We ran MACE-MPA-0 (machine-learned potential) on Co₃GeSi₂Ti₃ in P6̄, no. 174 and found that its B_0 is 186 GPa. We ran SCAN on an ultrathin sheet of ordered GaSe₀.₅S₀.₅ in P3m1, no. 156 (number of layers: 1) and found that its theoretical energy band gap is 2.6 eV. We ran MACE-MPA-0 (machine-learned potential) on RhCo3Ni in Imm2 and found that its Voigt–Reuss–Hill shear modulus is 105.1 GPa, its Young's modulus (Voigt–Reuss–Hill average) is 269.7 GPa, its frequency of the highest optical mode at Γ in the computed cell is 222.2 cm^-1, its E_mix (ref. RhCo₄ and RhNi₄, both Immm) is -1.502 meV atom⁻¹, its Voigt-Reuss-Hill Poisson ratio ν_VRH is 0.283 and its aggregate compressional wave velocity V_P is 6.036 km s⁻¹. We ran PET-OMat-S (machine-learned potential) on Al₂FeMnSn₂ in P4̄m2, no. 115 (remark: without LO-TO splitting) and found that its top zone-centre optical mode is 303 cm^-1.